Calculated properties

Q: What does DFT (r2SCAN) give for NaLaVO4 [P4/nmm]?
A: The rigidity modulus is 54 GPa and the Young modulus is 142 GPa.

Q: What does DFT (r2SCAN) give for the (1 1 0) triclinic AgCd7Mg8Te16 surface [P1, No. 1]?
A: The E_surf is 0.29 J m⁻².

Q: What does r2SCAN+rVV10 give for orthorhombic CsMn2Se3 [Cmcm, No. 63]?
A: The maximum local magnetic moment is 3.83 μ_B, the magnetization is 0.00 T, the abs((N_↑ − N_↓)/(N_↑ + N_↓)) at E_F is 0.00 % and the energy change from FM to the most stable non-FM ordering is -165 meV per magnetic atom.

Task: estimate the DFT (r2SCAN) result for the (221) surface of Pt2NiAl [P4/mmm].
Answer: work function φ 4.78 eV